DFT results

| Formula | System | Method | Remark | Result |
|---|---|---|---|---|
| atomic O on a single PtSe2 sheet (1T polytype, isolated adatom) | - | DFT-PBEsol | the same calculation in r2SCAN+rVV10 missed its lab check on barriers | minimum activation energy for surface diffusion by hopping 1.170 eV |
| F-terminated α-Al2O3(0001) (10.2 F/nm²) | reaction Al(NMe2)2* + F* + Ga(NMe2)3(g) → Al(NMe2)3* + GaF(NMe2)2(g) at a top Al atom (originally bonded to 3 F and 3 O), after surface restructuring, in a cell of 1.37 nm² | RPBE//r2SCAN+rVV10 | not checked against measurements; a state may be metastable; the surface has many rebuilt forms, and lower ones may exist | reaction energy of ligand uptake 1.42 eV |
| amorphous In-Ga-Zn-O (In:Ga:Zn = 1:2:1) | O atom (neighbours Zn at 1.99 Å (which has 4 O), Zn at 2.02 Å (5 O), In at 2.09 Å (5 O), In at 2.11 Å (6 O); 2.61 Å from the defect) at an O vacancy holding one H (charge +1; as H on metal; the missing O was bonded to 1 In and 2 Ga; nearest metals Ga at 1.6 Å, Ga at 2.8 Å, In at 2.8 Å, In at 2.9 Å and Zn at 3.2 Å) | r2SCAN ΔSCF | not checked against measurements; a learned potential made the glass; without the cell's charged background, about 0.2 eV higher per unit of positive charge | O 1s binding energy relative to the average for oxygen in the defect-free film -0.39 eV |
| MoF5(ads) → MoF4(ads) + F(ads) on Mo3Si(110) (Si termination, H precoverage 14.8 nm⁻²) | A = 1.35 nm² | harmonic transition-state theory on r2SCAN+rVV10//rev-vdW-DF2 | the same calculation in rev-vdW-DF2 missed its lab check on clean surfaces' barriers; the layer rearranges into a higher form than its reference, and a lower one may exist; it may split as it lands; may be too fast, as any rise to the separated fragments isn't counted; further bonds break past the saddle | log₁₀ of the forward rate constant kf (s⁻¹) at 200 °C 8.6; log₁₀ of the forward rate constant kf (s⁻¹) at 300 °C 9.4; log₁₀ of the forward rate constant kf (s⁻¹) at 400 °C 10.0 |
| hydrated F⁻ cleaving the Si-Si bond of SiH3-SiH3, a cluster model of silicon | 4 additional explicit H₂O, etchant at 1 mol L⁻¹, associative reaction path | ωB97M-V/C-PCM//B3LYP-D4 | this method missed its lab check | relative Gibbs energy of the post-reaction complex (25 °C, separated reactants as zero) -45.4 kJ/mol |
| amorphous LaAlO3 network | one N2 molecule, most stable site in a single supercell, center 2.43 Å from the nearest unperturbed host atom, shortest guest–host distance d(N–O) = 2.57 Å | rev-vdW-DF2 on r2SCAN+rVV10 geometries | not checked against measurements; a learned potential made the glass; bonds of the glass change | binding energy of the dissolved species in the host (free gas as zero, negative if bound) 1.21 eV |
| product complex (PC) for AlHCl2 + H2 → AlH2Cl + HCl (protolysis, gas phase) | singlet state | ωB97X-D3(BJ) | - | d(Al–Cl) for the bond broken by the reaction 2.59 Å; Al-Cl MBO (bond broken on reaction) 0.33; length of the H-H bond cleaved in the reaction 3.68 Å; MBO(H–H), bond broken by the reaction 0.00; distance between the Al and H atoms that become bonded in the reaction 1.58 Å; Mayer bond order of the Al–H bond formed in the reaction 0.96 |
| amorphous HfO2 surface with F at an areal density of 6.7 atoms/nm² | intact adsorbed WF6, adsorbed at a surface density of 0.84 × 10¹⁴ per cm² | r2SCAN on r2SCAN+rVV10 geometries | one small patch, and a learned potential made the glass; the surface is metastable, as it has a lower form; a bond of the surface opens | change in the vacuum energy level from the adsorbate-free to the adsorbate-covered surface 0.94 eV |